According to SOGGA, Ni5 Sb1 Te2 in I4/mmm has a DOS within ~0.2 eV of E_F of 0.783 states/eV per atom.
According to DFT (LDA), Hf2TiTe6 in P-3m1 has a DOS within ~0.2 eV of E_F of 0.415 states/eV per atom.
According to DFT (LDA), LaCoGa3 in I4mm (on the lattice of LaCoSi3) has a DOS within ~0.2 eV of E_F of 0.723 states/eV per atom.
At the DFT (PBEsol) level, Ag4 Al1 Ti1 in Cmmm shows a DOS within ~0.2 eV of E_F of 0.390 states/eV per atom, a Voigt–Reuss–Hill shear modulus of 29.99 GPa, an E_VRH of 83.54 GPa, a Hill-averaged Poisson ratio of 0.393, a longitudinal sound velocity v_l (polycrystalline) of 4.421 km/s and a transverse wave speed c_T in a polycrystalline solid of 1.858 km/s.